amorphous InGaZnO4, Zn atom (bonded to 4 O; 2.83 Å from the defect) at interstitial H (charge -1; as a hydroxyl; nearest metals Ga at 2.5 Å, In at 2.6 Å, Zn at 2.8 Å, Zn at 2.9 Å and In at 3.1 Å) by LAK on r²SCAN geometries (remark: such values missed their lab check; a learned potential made the glass; it may ionize in a larger cell; metals trap two of the electrons, and in HSE06 such forms are almost never as stable as charge +1) -> quadrupole coupling C_Q of ⁶⁷Zn 19.0 MHz